w-indium mononitride(112̄0) surface, 7.1 Å film
functional: RPBE
valence band maximum below the vacuum level: 5.16 eV

Li₃In(110) surface [No. 225], 4.7 Å film
functional: RPBE
remark: doubtful: it includes the strain energy of another functional's geometry
surface formation energy: 0.50 J/m²

thortveitite (scandium pyrosilicate) [No. 12]
functional: LDA
remark: doubtful: it includes the strain energy of another functional's geometry
formation enthalpy: -3.55 eV/atom

Rb2SnF6 [P-3m1], (10-10) surface, 10.7 Å film
functional: CHGNet 0.3.0+D3(BJ) (machine-learned potential)
surface formation energy: 0.27 J/m²

iron palladium(101̄0) surface [No. 166], 6.2 Å film
functional: PBEsol
work function Φ: 4.68 eV

TiTaRu₂(110) surface [No. 123], 8.8 Å film
functional: LDA (VWN)
density of states within about 0.2 eV of the Fermi energy: 0.733 states/eV per atom

NaTl-type LiCd [Fd-3m]
functional: PBEsol
length of lattice vector a: 6.598 Å
experimental value: a = 6.701 Å (NaTl type (B32))

PdP2 [C2/c], (001) surface, 12.4 Å film
functional: WC
computed Eg: 0.00 eV
experimental value: bulk PdP2 (C2/c): band gap = 0.65 eV